{"formula": "Sc₄InN₅", "sg": "C2/m", "case": "(110) face, 12.1 Å film", "xc": "PET-OMat-S (machine-learned potential)", "surface energy σ [J m-2]": 2.32}
{"formula": "SnSiGe₂", "sg": "Cm", "xc": "DFT (r2SCAN)", "G_VRH [GPa]": 48.38, "VRH Young's modulus [GPa]": 117.4, "SiGe–SnGe mixing energy (P63mc endmembers as reference) [meV/atom]": 17.42, "isotropic Poisson ratio (VRH)": 0.213, "Vickers hardness predicted by an empirical model [GPa]": 7.306, "speed of sound (longitudinal, polycrystalline) [km/s]": 5.197}
{"formula": "GeSi₂O₆", "sg": "C2", "xc": "rigid-ion Morse (force field)", "mean atomic volume [Å3/atom]": 13.7}
{"formula": "Ge5STe4", "sg": "Cm", "case": "(010) surface, 8.2 Å film", "xc": "HSE06@PBE", "VBM depth below vacuum [eV]": 4.83}